α-gallium(II) telluride, two-dimensional crystal, 2-layer stack | PBE+D3(BJ) | average nearest-neighbor distance ⟨dNN⟩: 2.560 Å | vertical height h between the lowest and highest atoms: 12.84 Å | mean layer spacing: 7.356 Å
ordered Na₁.₅Li₁.₅Bi(112̄0) surface (P6̄m2), 7.8 Å thick layer | PBE | average nearest-neighbor distance ⟨dNN⟩: 2.925 Å | geometric slab thickness excluding atomic radii: 5.769 Å | smallest interatomic separation: 2.764 Å
Mg2CdO3 (Immm), (010) surface, 6.7 Å film | PBEsol | average nearest-neighbor distance ⟨dNN⟩: 2.148 Å | geometric slab thickness excluding atomic radii: 4.646 Å | smallest interatomic separation: 2.104 Å
dicalcium silicide(111) surface (Fm3̄m), 16.6 Å thick layer | r2SCAN | average nearest-neighbor distance ⟨dNN⟩: 3.098 Å | geometric slab thickness excluding atomic radii: 14.43 Å | smallest interatomic separation: 3.087 Å
HgZnSe2 (P3m1), (11-20) surface, 6.3 Å film | PBE | average nearest-neighbor distance ⟨dNN⟩: 2.489 Å | geometric slab thickness excluding atomic radii: 4.738 Å | smallest interatomic separation: 2.413 Å
face-centered cubic metallic lead(001) surface, 14.8 Å thick layer | PBEsol | average nearest-neighbor distance ⟨dNN⟩: 3.385 Å | geometric slab thickness excluding atomic radii: 12.03 Å | smallest interatomic separation: 3.356 Å
CuInTe2 (P3m1), (11-20) surface, 8.8 Å film | PBE | average nearest-neighbor distance ⟨dNN⟩: 2.623 Å | geometric slab thickness excluding atomic radii: 7.053 Å | smallest interatomic separation: 2.529 Å
ordered Sc₀.₅Ga₀.₅N(101̄0) surface (R3̄m), 3.6 Å thick layer | PBE | average nearest-neighbor distance ⟨dNN⟩: 1.967 Å | geometric slab thickness excluding atomic radii: 2.849 Å | smallest interatomic separation: 1.924 Å